Calculated properties

formula; symmetry; system; functional; remark; result; lab value
Au8Ag; I4/mmm; -; HSE06; doubtful: it includes the strain energy of another functional's geometry; enthalpy of formation -0.02 eV/atom; -
potassium rhodium fluoride (KRhF₆); R3̄m; (112̄0)-oriented surface, film thickness 3.8 Å; PBEsol; -; "density of states within about 0.2 eV of the Fermi energy 0.964 states/eV per atom; spin polarization around the Fermi energy -100 %; highest spin magnetic moment among all atomic sites 0.931 μB"; -
Zr-Fe-Zn compound ZrFeZn₄; F4̄3m; neutral zirconium vacancy, 24-atom simulation cell; r²SCAN; doubtful: the moment doesn't fit the electron count, so bands are partly filled on this k-mesh; "total spin magnetic moment of the cell 6.297 μB; highest spin magnetic moment among all atomic sites 2.723 μB"; -
full-Heusler CsK₂Sb(110) surface; -; film thickness 12.1 Å; SCAN+rVV10; -; CBM depth below vacuum 1.98 eV; CsK2Sb (Fm-3m): electron affinity 1.1 eV
In3P2As; P-4m2; Ga substituting for In (site 2 of 3), 1 in 24; r²SCAN; -; substitutional energy -0.07 eV; -
titanium ruthenium silicide (Ti₂RuSi₂); -; film with its surfaces parallel to the (100) planes, roughly 9 angstroms thick, using the ordered phase's crystallographic axes, outermost titanium atoms replaced by tantalum; WC; -; density of states within about 0.2 eV of the Fermi energy 0.511 states/eV per atom; -
Y-Pd-In compound Y₅PdIn₄; P4/mmm; (101)-oriented surface, film thickness 13.8 Å; HSE06; -; electron work function 3.61 eV; -
Ti-Ir-Co compound Ti₃IrCo₂; P4/mmm; neutral titanium vacancy (8-fold site), 24-atom simulation cell; PBEsol; doubtful; highest spin magnetic moment among all atomic sites 0.433 μB; -
rocksalt CrN; -; chromium-site magnesium, site fraction 1/16; PBEsol; not the ground state; "density of states within about 0.4 eV of the Fermi energy 0.968 states/eV per atom; spin polarization around the Fermi energy 49.37 %; highest spin magnetic moment among all atomic sites 1.794 μB"; -
ordered P₂Se₀.₅S₂.₅; P1; -; r2SCAN+D3(BJ); -; ΔH_mix relative to P₂S₃ (P21/c) and P₂Se₃ (P21/c) 2.049 meV/atom; -
scandium nickel gallium germanide (Sc₄Ni₂GaGe₄); C2/m; (110)-oriented surface, film thickness 11.4 Å; HSE12s; doubtful: it includes the strain energy of another functional's geometry; specific surface energy 1.81 J/m^2; -
HfZrGe2; Pmc21; (010) surface, 10.7 Å film; PBEsol; -; theoretical electronic band gap 0.00 eV; -
Zr4TiZn; Cmmm; neutral Zr vacancy (site 1 of 2), 36-atom cell, from the pure elements; r2SCAN+rVV10; -; energy of formation 2.32 eV; -
Sr-In-Sn compound SrInSn₄; Immm; neutral indium vacancy, 24 atoms per supercell, pure elements as reference; PBEsol; -; energy of formation 0.34 eV; -
Y₈As₃Te₄S; R3̄m; tellurium-site chlorine (site 2 of 2), x_Cl = 25%; r²SCAN; -; "unit cell dimension a 8.258 Å; c-axis length 21.11 Å; average of the 6 shortest interatomic distances from the doping site 3.134 Å; volumetric strain based on volume per atom -2.002 %"; -
UOS; P4/nmm; -; HSE06; -; highest spin magnetic moment among all atomic sites 1.699 μB; ordered moment 2 μB (PbFCl type, for U)
yttrium zinc germanide (Y₂ZnGe); C2/m; -; PBEsol; -; density of states within about 0.4 eV of the Fermi energy 0.538 states/eV per atom; -
V-Mn-Zn compound VMn₂Zn; P4/mmm; (110)-oriented surface, film thickness 6.2 Å; EV93; doubtful; net magnetic moment μ 1.00 Bohr magnetons per atom; -
Ba-Ag-Zn-Ga compound Ba₂Ag₄Zn₃Ga; P4̄m2; neutral silver vacancy (site 1 of 3), 30-atom simulation cell; r2SCAN+SOC; -; density of states within about 0.4 eV of the Fermi energy 0.521 states/eV per atom; -
scandium gallium aluminum nitride (Sc₃Ga₂Al₃N₈); P3m1; -; DD-r2SCANH; -; "theoretical maximum gap around the Fermi energy 4.366 eV; theoretical energy separation between the highest filled and lowest empty states 4.366 eV"; -
Ba-Ca-Zn-Cd compound Ba₄Ca₄ZnCd₃; Cm; -; PET-OMAD-S (machine-learned potential); -; volume per atom 38.7 A^3/atom; -
La-Ru-Sn compound LaRuSn; C2/m; -; PET-OMAD-S (machine-learned potential); without LO-TO splitting; ω_max(Γ) 223 cm⁻¹; -
Ti-Ta-Nb compound TiTa₆Nb₂; P3̄m1; niobium-site manganese, site fraction 1/8; PBEsol; -; density of states within about 0.4 eV of the Fermi energy 1.331 states/eV per atom; -
Ca₃STe₂; P6₃/mmc; -; HSE06; -; "theoretical maximum gap around the Fermi energy 2.390 eV; theoretical energy separation between the highest filled and lowest empty states 2.390 eV"; -